Compound, Space group, System, Method, Remark, Result
amorphous Al2O3 surface bearing 7.2 OH groups per nm², -, "MoO2Cl2 adsorbed on a full inhibitor layer of iodoethane (bound by EtI + H* → C2H5* + HI; 4.5 per nm²), 1.11 nm² cell", rev-vdW-DF2//r2SCAN+rVV10, not checked against measurements; one patch of a glass that a learned potential made; the slab has a lower form, molecular adsorption energy (negative if bound) -0.78 eV
I⁺ fragment ion production via e⁻ + InCl2I → InCl2 + I⁺ + 2e⁻ in the gas phase, -, -, ωB97M-V//ωB97X-D3(BJ), not checked against measurements, thermochemical threshold E_th(0 K) 12.89 eV
L12 Al3Sc, Pm-3m, Cr on Al's site, PBEsol, not checked against measurements, "maximum ∂E_form/∂ε over orientations, uniaxial tension along [100] with lateral relaxation 3 meV/%"
two-atom system of uncharged Se and Y in free space, -, "lowest electronic state found, head-on collision, by centre-of-mass energy", scalar-relativistic MP2, not checked against measurements, r_min at 1000 eV 0.622 angstrom; r_min at 3000 eV 0.4412 angstrom
amorphous Si3N4 with surface densities of 4.3 NH2 and 4.3 NH per nm², -, "Mo(CO)6 adsorbed on a full inhibitor layer of HCOOH (bound by HCOOH + NH2* → CHO2* + NH3; 4.3 per nm²), 1.16 nm² cell, gas at 10 Pa", transition-state theory on HSE06-D3(BJ)//r2SCAN+rVV10, not checked against measurements; one patch of a glass that a learned potential made; the slab has a lower form; with estimated vibrations, "log10(θ) at adsorption-desorption equilibrium for the intact molecule, 250 °C, reactions ignored -7.2"
the gas-phase dissociative ionization e⁻ + Rh(PMe3) → Rh + PMe3⁺ + 2 e⁻, -, -, CCSD(T)//ωB97X-D3(BJ), not checked against measurements; a ground state's spin is unsure; an atom's spin-orbit lowering may be too small, thermochemical threshold E_th(0 K) 10.11 eV
gas-phase dissociative electron attachment e⁻ + CoCp(N2) → CoCp⁻ + N2, -, -, B2GP-PLYP-D3(BJ)//ωB97X-D3(BJ), not checked against measurements; a structure keeps a stray imaginary mode, thermochemical threshold E_th(0 K) 0.42 eV
cubic Ag (silver), Fm-3m, "in shear on (001) along [100], other stresses relaxed", r2SCAN, -, minimum acoustic wave modulus ρv_min² (10.5% shear strain) 0.6 GPa
SiH2I2* dissociation to SiH2I* + I* at the (111) surface of copper, -, -, harmonic transition-state theory on rev-vdW-DF2, this method missed its lab check on barriers; an adsorbate has partly split; it probably has a faster way to split, log10(k_f/s⁻¹) at 200 °C 12.0; log10(k_f/s⁻¹) at 300 °C 12.1; log10(k_f/s⁻¹) at 400 °C 12.1
polar orthorhombic (Pca21) HfO2, -, "(101) film at -2% biaxial strain, single domain, axis 1 the long one and 3 along the polarization as counted from fluorite", LDA, not checked against measurements, stiffness coefficient C44 102 GPa; stiffness coefficient C55 111 GPa; stiffness coefficient C66 157 GPa
"fluorinated β-Ga2O3(010), with 11.6 F per nm²", -, "reaction Ga* + 3 F* + Al(CH3)3(g) → Ga vacancy + GaF2(CH3)(g) + AlF(CH3)2(g) at a top Ga atom (originally bonded to 3 F and 2 O), 1.37 nm² cell", r2SCAN+rVV10, "this method missed its lab check on which materials etch; the surface is metastable, as it has a lower form", total reaction energy per atom removed 3.36 eV
sublimation Hf2(hmds)2(NMe2)4Cl2(s) → Hf2(hmds)2(NMe2)4Cl2(g), -, "molecular crystal, space group C2/c, 2 formula units per primitive cell", r2SCAN-D4//rev-vdW-DF2, the same calculation in rev-vdW-DF2 missed its lab check on differences between like compounds, energy of sublimation in the static-lattice approximation 146.0 kJ mol⁻¹; estimated sublimation enthalpy ΔH_sub at 298 K (static ΔE_sub − 2RT) 141.0 kJ mol⁻¹; static sublimation energy (D4 dispersion term only) 111.3 kJ mol⁻¹
amorphous InGaZnO4, -, "In atom (with a share of the trapped electrons; neighbours O at 2.21, 2.25, 2.26 and 2.28 Å; nearest metal In at 2.83 Å; 1.59 Å from the defect) at an O vacancy holding one H (charge -1; as H on metal; the missing O was bonded to 3 In and 1 Ga; nearest metals In at 1.6 Å, In at 1.8 Å, In at 2.2 Å, Zn at 3.5 Å and Ga at 3.6 Å)", r2SCAN, "such values missed their lab check, which had only other elements; a learned potential made the glass; metals trap two of the electrons, and in HSE06 such forms are almost never as stable as charge +1", ¹¹⁵In quadrupolar coupling constant C_Q -202 MHz; EFG asymmetry parameter η 0.47
"model SiOCH: methylated a-SiO2, 2.8 Si-CH3 nm⁻², 1.4 OH nm⁻²", -, "RuO4 adsorbed on a full inhibitor layer of butyltrihydroxysilane (bound by Si(nBu)(OH)3 → SiC4H11O3* + H*; 2.8 per nm²), 1.45 nm² cell", transition-state theory on HSE06-D3(BJ)//r2SCAN+rVV10, not checked against measurements; one patch of a glass that a learned potential made; the slab may have a lower form; with estimated vibrations, Arrhenius E_a for molecular desorption at 250 °C 0.39 eV; common logarithm of k_des in s⁻¹ for the molecularly adsorbed species leaving intact at 150 °C 10.8; common logarithm of k_des in s⁻¹ for the molecularly adsorbed species leaving intact at 250 °C 11.7; common logarithm of k_des in s⁻¹ for the molecularly adsorbed species leaving intact at 350 °C 12.2
"O-precovered Ru(0001) (0.25 ML, hcp sites, 2×2)", -, "C atom (in C3H9Si; bonded to 3 H and Si; one of 3 alike) of reacted SiHMe3 (split into C3H9Si (on O) and H (on Ru)), coverage 0.99 per nm²", r2SCAN ΔSCF on r2SCAN+rVV10 geometries, not checked against measurements; other products may be lower, "initial-state part of the C 1s shift (relative to C bonded to 3 H and Si in gaseous SiHMe3, after adding the adsorbate-free surface's work function) 1.11 eV"
B4 zinc oxide, -, "(N_O + Ga_Zn) complex, charge 0, atom: O with 1 Ga at 1.90 Å and 3 Zn at 2.00 to 2.03 Å, 1.9 Å from the defect", r2SCAN, -, O Bader charge q (ground state) -1.29 e; change in O Bader charge relative to the perfect crystal -0.02 e
"Hf0.5Zr0.5O2 (polar orthorhombic, Pca2_1) co-doped with Gd on 3.12% and Sc on 3.12% of cation sites, with charge-compensating vacancies on 1.56% of the O sublattice", -, "stress-free, one quasi-random Hf15Zr15GdScO63 cell", r2SCAN+rVV10, -, "cell volume normalised by the number of cation sites 33.68 Å3; average anion off-centering along the polar direction, relative to the fluorite sites 0.270 angstrom"
rocksalt magnesium oxide, -, "Na_Mg center, in its lowest form at each charge", DD-r2SCAN, not checked against measurements, "relaxation volume for q = -1, E_F at the VBM 5.3 Å3; relaxation volume ΔV_rel of the -1 charge state, Fermi energy at the conduction band edge -5.0 Å3; strain derivative of the defect formation energy, dE_f/dε, for biaxial tension in the (001) plane, q = -1, E_F at the VBM -84 meV/%; dE^f/dε under [110] uniaxial tension, charge state -1, E_F = E_V -39 meV/%"
W, Im-3m, "Ir on W's site at the 1/2⟨111⟩ screw dislocation, Burgers vector 1/2⟨111⟩, line along ⟨111⟩, one defect per 8.2 Å of line", r2SCAN on PBEsol geometries, this method missed its lab check, "segregation energy to the dislocation, sign chosen so that positive means attraction 1.08 eV"
gas-phase reaction SnF(OH)3 → Sn(OH)3 + F, -, -, PBE0-D3(BJ), -, "r(Sn-F), leaving ligand, reactant geometry 1.911 angstrom; total Wiberg-Mayer bond index to the leaving ligand 0.58; compliance-based force constant of the bond that breaks 344 N/m; q_Bader(LG), reactant (LG = leaving group) -0.73 e; vertical bond dissociation energy, electronic energy only 475 kJ mol⁻¹"
a-InGaZnO (In:Ga:Zn = 4:1:1), -, "Ga atom (bonded to 4 O at 1.83 to 1.89 Å), defect-free, quenched sample 3", r2SCAN, such values missed their lab check; a learned potential made the glass, ⁷¹Ga quadrupole coupling constant (C_Q) -9.1 MHz; EFG asymmetry parameter η 0.38
O2 as a molecular interstitial in an amorphous oxide with cation composition In:Zn = 1:1, -, "at a site beside a void where it rests at charge 0 as a triplet O2 molecule, with O bonded to In at 2.60 Å, and O bonded to Zn at 2.29 Å, Zn at 2.40 Å", HISS, "a learned potential made the glass; not checked against measurements, and a related check on crystals missed; one site in one model", transition level (0/2−) below E_c 1.02 eV
non-crystalline Ga-Zn oxide of metal composition Ga:Zn = 1:2, -, "Zn atom (neighbours O at 1.90, 1.91, 1.92 and 2.43 Å; nearest metal Ga at 2.96 Å; 4.39 Å from the defect) at an O vacancy (charge +1; the missing O was bonded to 3 Ga; nearest metals Ga at 1.6 Å, Ga at 1.9 Å, Ga at 2.4 Å, Zn at 3.5 Å and Zn at 3.7 Å)", r2SCAN, a learned potential made the glass; this form is never the stable one in HSE06, integrated s spin density within the atom's PAW sphere 0.002 electrons; p spin population ρ_p inside the atom's PAW sphere 0.002 electrons; local d spin magnetization in the PAW sphere 0.002 electrons
non-crystalline In-Ga oxide of metal composition In:Ga = 1:5, -, "Ga atom (bonded to 4 O; to 5 O without the defect; 2.17 Å from the defect) at an O vacancy (charge 0; the missing O was bonded to 3 Ga; nearest metals Ga at 1.5 Å, Ga at 1.6 Å, Ga at 2.2 Å, Ga at 3.5 Å and Ga at 3.9 Å)", r2SCAN, such values missed their lab check; a learned potential made the glass, ⁷¹Ga quadrupole coupling constant (C_Q) -12.8 MHz; EFG asymmetry parameter η 0.80